{"formula": "AlBP2", "sg": "P-4m2", "xc": "MS2", "V/N [Å^3/atom]": 15.7}
{"formula": "LiAgB2O4", "sg": "I-4, No. 82", "xc": "AFQMC", "cohesive energy per atom [eV/atom]": 5.459}
{"formula": "V3In", "sg": "Pm-3n, No. 223", "case": "in the unit cell of Ta3In", "xc": "DFT-HSE06", "computed band-gap energy [eV]": 0.00, "measured": "unstrained V3In (phase not stated): band gap = 0 eV (a metal, no gap)"}
{"formula": "K3LuBr6", "sg": "C2/m", "xc": "DFT-r2SCAN", "density ρ [g/cm3]": 3.489, "mean NN distance [angstrom]": 2.901, "a-axis length [angstrom]": 13.54, "b [angstrom]": 8.025, "lattice parameter c [angstrom]": 8.071, "conventional unit cell angle β [degrees]": 123.1}
{"formula": "AgBS2", "sg": "P21, No. 4", "xc": "DFT-PBEsol", "a-axis length [angstrom]": 4.362, "b [angstrom]": 4.588, "lattice parameter c [angstrom]": 7.135, "density ρ [g/cm3]": 4.266, "mean NN distance [angstrom]": 1.972, "conventional unit cell angle β [degrees]": 94.73}
{"formula": "LaRuZn", "sg": "P-6m2, No. 187", "xc": "optB88-vdW", "V/N [Å^3/atom]": 22.2}
{"formula": "CsRb2KS2", "sg": "P-4m2, No. 115", "xc": "SCAN+rVV10", "V/N [Å^3/atom]": 38.5}
{"formula": "VMoNbC3", "sg": "Imm2, No. 44", "xc": "PET-OMat-S (machine-learned potential)", "remark": "without LO-TO splitting", "highest optical phonon frequency at Γ [1/cm]": 628}
{"formula": "Al2PAs", "sg": "Pmn21, No. 31", "xc": "MS-B86bl", "computed smallest valence-to-conduction band gap at the same k-point [eV]": 1.701}
{"formula": "V3S3SeTe2", "sg": "Cm, No. 8", "xc": "HSE06+D3(BJ)", "magnetic moment per atom [μB per atom]": 0.33}
{"formula": "Sr3STe2", "sg": "P-3m1, No. 164", "xc": "DFT-PBEsol", "elastic Debye temperature θD [K]": 239.5}
{"formula": "BaSrZnSi", "sg": "R3m, No. 160", "xc": "DFT-HSE06", "computed band-gap energy [eV]": 0.00}
{"formula": "quaternary Heusler MnCoNiSn", "xc": "DFT-HSE06", "remark": "without LO-TO splitting", "highest optical phonon frequency at Γ [1/cm]": 231}
{"formula": "Ga4BP5", "sg": "I-4m2, No. 119", "xc": "DFT-HSE06", "computed band-gap energy [eV]": 1.41}
{"formula": "Ru2Al", "sg": "P-3m1, No. 164", "case": "in the unit cell of Cu2Al", "xc": "PBEsol+DMFT", "largest long-lived d-shell local moment in the paramagnetic state [Bohr magnetons]": 0.959, "maximum instantaneous local moment of a d shell [Bohr magnetons]": 1.779}
{"formula": "HfTiTaSn", "sg": "P4mm, No. 99", "xc": "DFT-r2SCAN", "density of electronic states g(E) within roughly 0.2 eV on either side of the Fermi level [states/eV per atom]": 0.599, "Fermi velocity averaged over the Fermi surface [10⁵ m/s]": 4.104, "directionally averaged bare plasma frequency [eV]": 3.862, "unscreened plasma energy in the basal plane [eV]": 3.902, "Drude plasma energy ħω_p along the c axis [eV]": 3.780, "direction-averaged resistivity scaling figure of merit (ρ0λ) [10⁻¹⁶ Ω m²]": 14.97}
{"formula": "Fe2Ni3Au", "sg": "P4/mmm, No. 123", "xc": "PBEsol+SOC", "magnetic moment per atom [μB per atom]": 1.17}
{"formula": "La3Tl3Se2STe3", "sg": "Cm, No. 8", "xc": "DFT-r2SCAN", "ΔEf [eV/atom]": -1.52}
{"formula": "Zn4SSe2Te", "sg": "P-4m2", "xc": "DFT-r2SCAN", "ΔEf [eV/atom]": -0.78}
{"formula": "Ta2CrIr", "sg": "P4/mmm", "xc": "DFT-PBEsol", "remark": "without LO-TO splitting", "highest optical phonon frequency at Γ [1/cm]": 272}
{"formula": "AuSnSb", "sg": "P213, No. 198", "xc": "OFR2", "computed band-gap energy [eV]": 0.00}
{"formula": "ScZrTi2Sb2", "sg": "I4mm, No. 107", "xc": "DFT (LDA)", "V/N [Å^3/atom]": 19.6}
{"formula": "Cs2SrI3Cl", "sg": "Immm, No. 71", "xc": "r2SCAN+D4", "computed band-gap energy [eV]": 4.61}
{"formula": "Cr3N2", "sg": "R-3m, No. 166", "case": "uniaxial strain ε = -2.4% along [1-100]", "xc": "DFT-HSE06", "remark": "without LO-TO splitting", "highest optical phonon frequency at Γ [1/cm]": 678}
{"formula": "WRh", "sg": "Pmma", "case": "+2.4% biaxial strain in the (010) plane, other dimensions held", "xc": "PET-OMat-S (machine-learned potential)", "remark": "without LO-TO splitting", "highest optical phonon frequency at Γ [1/cm]": 176}
{"formula": "MgTiPd2", "sg": "Immm, No. 71", "xc": "PET-MAD-S 1.6 (machine-learned potential)", "frequency of the highest optical mode at Γ in the computed cell [1/cm]": 287.8}
{"formula": "Hf2Ti2C3", "sg": "I4/mmm, No. 139", "xc": "DFT-PBEsol", "bulk resistivity at room temperature [μΩ·cm]": 40.4}
{"formula": "Sr2CaZn", "sg": "P4mm, No. 99", "xc": "DFT-PBEsol", "density of electronic states g(E) within roughly 0.2 eV on either side of the Fermi level [states/eV per atom]": 0.890, "Fermi velocity averaged over the Fermi surface [10⁵ m/s]": 3.338, "GH [GPa]": 13.33, "E_Hill [GPa]": 32.67, "C11 [GPa]": 40.03, "C12 [GPa]": 6.97}
{"formula": "Cs2O8IBr", "sg": "I-4m2, No. 119", "case": "(001) in-plane biaxial strain of +1.5%", "xc": "DFT-HSE06", "computed band-gap energy [eV]": 4.64}
{"formula": "Hg5Se4Te", "sg": "R3m, No. 160", "xc": "DFT-PBEsol", "compression modulus [GPa]": 49}
{"formula": "HfZrMoPd", "sg": "P4mm", "xc": "DFT-PBEsol", "V/N [Å^3/atom]": 17.8}
{"formula": "In5Al3P5As3", "sg": "P3m1, No. 156", "xc": "DFT (LDA)", "computed band-gap energy [eV]": 0.67}